Calculated properties

With r²SCAN, we obtain for ilmenite-type NiTiO3 (-2% axial strain in the [0001] direction) a maximum site-projected spin moment of 1.638 μ_B, a strain energy per atom of 3.063 meV per atom and a uniaxial stress (+ tensile, − compressive) of -4.591 GPa. When unstrained NiTiO3 (trigonal, R-3) is measured, the ordered moment is 2.2 μB (for Ni, 4.2 K).
Calculations on NpSe2 (space group P4/nmm) with HISS yield a maximum site-projected spin moment of 3.736 μ_B.
Calculations on MnTe2 (space group Cmce, no. 64) (under biaxial strain of +0.8% in the (001) plane) with HSE yield a maximum site-projected spin moment of 3.881 μ_B. In experiments on unstrained MnTe2 (pyrite, Pa-3), the ordered moment is 5 μB (for Mn).
With r²SCAN+rVV10, we obtain for BaSrScFeO6 (space group F-43m) (remark: not the ground state) a maximum site-projected spin moment of 2.421 μ_B.